Calculated properties

With PBEsol+DMFT, we obtain for RhGe2 in Pnnm a calculated energy gap of 0.0 eV.
Calculations on monoclinic YScAl2N4 in C2/m, monoclinic (+1.5% biaxial strain in the (001) plane) with LDA yield a calculated energy gap of 0.6 eV.